| crystal | case | functional | remark | result |
|---|---|---|---|---|
| Ta(110) with its terrace covered by 3.3 Cl per nm² | etch step *TaCl + *Cl → TaCl2(g) (the Ta is an adatom, and takes Cl from the terrace), 1.23 nm² surface cell | RPBE//r2SCAN+rVV10 | not checked against measurements; the open-shell product is less sure | reaction energy to the separated products 4.12 eV; desorption energy of the volatile product 4.41 eV |
| CH₂CHCHC* → CHCHCHC* + H* on Al/Rh-terminated RhAl(110) | - | RPBE//rev-vdW-DF2 | - | energy barrier for the surface reaction from the adsorbed initial state 0.72 eV |
| methylated amorphous SiO₂ as a model for SiOCH, with 2.8 Si–CH₃ nm⁻² and 1.4 OH nm⁻² | reaction O-H* + Ru(EtCp)(dmpd) → O-Ru(EtCp)* + Hdmpd (Ru(EtCp)(dmpd) = (2,4-dimethylpentadienyl)(ethylcyclopentadienyl)ruthenium) at a full inhibitor layer of acetic acid (bound by AcOH + OH* → C2H3O2* + H2O; 0.7 per nm²), at a gas pressure of 10 Pa, in a 1.45 nm² simulation cell | transition-state theory on optB88-vdW//r2SCAN+rVV10 | not checked against measurements; one patch of a glass that a learned potential made; the slab may have a lower form; with estimated vibrations | Ea,des of the gaseous product at 250 °C (Arrhenius) 1.39 eV; log10 of the desorption rate constant of the gaseous product in s⁻¹ at 250 °C 6.3 |
| bare, unpassivated (110) RuAl | surface Ru atom (bonded to H, 6 Al and 4 Ru, and to C and In of the adsorbate; 0.2 Å above the adsorbate-free surface's top heavy atom; one of 2 alike) beside intact adsorbed InMe3, areal coverage of 1.00 per square nanometer | r2SCAN ΔSCF on r2SCAN+rVV10 geometries | its lab check passed, but had no case like this; its calibration, in a metal, may not carry over; at best metastable, as a reacted form is lower | BE(Ru 3d5/2) relative to the Fermi edge with single-line experimental calibration 278.92 eV |
| MoO₂(NH₂)Cl on β-Mo₂N(001) with both Mo and N atoms in the terminating layer | - | rev-vdW-DF2 | this method missed its lab check | formation energy referenced to solid Mo and gas-phase HCl, NH₃, H₂O and H₂ -5.50 eV |
| a-InGaZnO (In:Ga:Zn = 5:1:6) | In atom (neighbours O at 2.09, 2.18, 2.24, 2.26 and 2.33 Å; H at 1.87 Å; nearest metal In at 3.06 Å; 1.87 Å from the defect) at an O vacancy holding two H (charge 0; as two H on metals; the missing O was bonded to 3 In; nearest metals In at 2.0 Å, In at 2.4 Å, In at 2.5 Å, In at 2.6 Å and In at 3.1 Å) | LAK ΔSCF on r2SCAN geometries | not checked against measurements; a learned potential made the glass; includes a lasting rearrangement of the glass | ΔBE(In 3d) relative to the In mean in the defect-free film 0.09 eV |
| H-passivated Si(110) with a single H bonded to every outermost Si atom | reaction aniline → NHPh* + H* (by N-H scission, opening one of the surface's Si-Si bonds), at a gas pressure of 10 Pa, in a 1.25 nm² simulation cell | transition-state theory on HSE06-D3(BJ)//r2SCAN+rVV10 | r2SCAN+rVV10 missed its lab check on sticking probabilities | Arrhenius activation energy for reaction from the adsorbed state (250 °C) 1.46 eV; log10 of the rate constant from the adsorbed state in s⁻¹ at 250 °C -2.6; base-10 logarithm of the reverse rate coefficient in s⁻¹ at 250 °C 2.4; log10 of the forward turnover frequency in s⁻¹ at 250 °C, neglecting the reverse reaction -10.2 |
| gas-phase DEA channel ZrH₃(SH) + e⁻ → ZrH₂(SH)⁻ (rearranged) + H | - | CCSD(T)//ωB97X-D3(BJ) | not checked against measurements | thermochemical threshold at 0 K -0.24 eV |
| gaseous N,N'-diisopropylacetamidine (HiPr-amd) | C atom (bonded to 3 H and C; C-C 1.52 Å; one of 2 alike), free gas-phase molecule | r2SCAN+rVV10 | - | C–H bond length 1.09 angstrom |
| P at the Ru/TiN coincidence phase boundary, (0001) plane of Ru against the Ti-terminated (111) plane of TiN | one solute atom per 1.01 nm², with TiN strained 0.3% and 0.3% to fit a 16:13 surface-cell match at 13.9° rotation | r²SCAN | not checked against measurements; an idealized interface, with no sites tried inside the TiN; the conductor would break within itself first | surface segregation energy E_seg^surf relative to substitution in bulk Ru, solute on the TiN fracture surface (negative if bound) -2.56 eV |
| Ti:Hf₀.₅Zr₀.₅O₂ in the non-polar Pbcn phase, 6.25% Ti on cation sites | in-plane lattice fixed to the polar phase's (001) plane at -3% biaxial strain, most stable orientation of this phase, one Hf₁₅Zr₁₅Ti₂O₆₄ special quasirandom structure | r²SCAN | not checked against measurements | pseudocubic short-axis length 4.880 angstrom; pseudocubic lattice parameter bpc, with apc ≤ bpc ≤ cpc 5.107 angstrom; longest pseudocubic lattice constant 5.787 angstrom |
| fluorinated monoclinic HfO2(-111), with 18.3 F per nm² | reaction Hf(hfac)4* → Hf vacancy + Hf(hfac)4(g) at a top Hf atom (originally bonded to already come out onto the surface, 6.3 Å from its site, and has 6 F), in a rebuilt form of the surface, 1.31 nm² cell | ωB97M-V//r2SCAN+rVV10 | not checked against measurements; crowded by its periodic images; the surface has many rebuilt forms, and lower ones may exist; the surface is metastable, as it has a lower form | etch product desorption energy 3.13 eV |
| Si-rich a-SiN:H with 13 at.% H (Si₅₂N₅₆H₁₆ model) | reaction Si-N + NH3 → Si-NH2 + H-N of one molecule with one Si-N bond, one bond picked for low ETS, r = 1.78 Å, attacked Si coordination: 3 N + 1 Si, leaving N coordination: 3 Si at 103°/113° to the bond | r2SCAN+rVV10 | this method missed its lab check on reaction energies; the glass is a bond-switching model | E(product) − E(empty glass) − E(free molecule) -0.29 eV |
| fluorinated (0001) surface of wurtzite ZnO (initial bridging F coverage 5.6 nm⁻²) at an adsorbed HF coverage of 7.4 nm⁻² | 1.08 nm² surface cell | r2SCAN+rVV10 | a rebuilt layer, which a real surface needn't reach; the polar slab has an unscreened field | ΔV_vac relative to the unmodified surface, referenced to the bulk-like potential in the slab interior -0.29 eV |
| amorphous In-Ga-Zn oxide (In:Ga:Zn = 2:1:1) | O atom (neighbours Ga at 1.86 Å (which has 5 O), Ga at 1.93 Å (5 O), In at 2.16 Å (4 O); 3.34 Å from the defect) at an O vacancy (charge +1; the missing O was bonded to 2 In and 1 Ga; nearest metals In at 1.9 Å, Ga at 2.2 Å, In at 2.2 Å, Zn at 3.8 Å and In at 3.9 Å) | r²SCAN | not checked against measurements; a learned potential made the glass; this form is never the stable one in HSE06 | contact hyperfine parameter for O-17 -21.1 MHz; smallest-magnitude principal value of the ¹⁷O hyperfine tensor -11.8 MHz; principal ¹⁷O HFCC (middle in magnitude) -11.9 MHz; ¹⁷O hyperfine principal value (largest in magnitude) -39.7 MHz |
| surface step CH₃C(CH)CH₂* + O* → CH₃C(CH)CH* + OH* on the (110) face of molybdenum | - | rev-vdW-DF2 | - | stretched C-H bond length in the TS geometry (bond breaking) 1.51 angstrom; TS H···O distance (bond formation) 1.20 angstrom; imaginary frequency of the transition state (magnitude, rigid slab) 1318 cm⁻¹; net adsorbate charge at the transition state from Bader analysis -1.90 e; zero-point energy correction to the forward activation energy -0.10 eV |